Simulation summary

LiLa2RuO6 [C2/m], Re substituting for Ru, 1 in 4 by AM05 (remark: not the ground state; doubtful: it includes the strain energy of another functional's geometry) => ΔE_sub -2.11 eV
ordered CdS0.75Se0.25 [No. 115], In_Cd (next to 2 S and 2 Se), 1 in 16 by DFT (r2SCAN) => ΔE_sub 0.88 eV
YCuO3 [Pnma], Ca substituting for Y, 1 in 8 by PET-OMat-S+D3(BJ) (machine-learned potential) => ΔE_sub 3.27 eV
Nb3TiC2Ge2 [No. 156], Zr_Ti, 1 in 4 by DFT (r2SCAN) => ΔE_sub 0.02 eV
β-Mn-type Mo3Al2C, In_Al, 1 in 8 by DFT (PBEsol) => ΔE_sub 1.06 eV
Zr2SnSiTe2 [P-4m2], Ta substituting for Zr, 1 in 8 by DFT (PBEsol) => ΔE_sub 2.14 eV
Ag5ZnIn [No. 123], Si_In, 1 in 4 by DFT (PBEsol) => ΔE_sub 0.75 eV
Co2AuSi4 [No. 166], As_Si (10-fold site), 1 in 16 by hybrid DFT (HSE06) => ΔE_sub 0.50 eV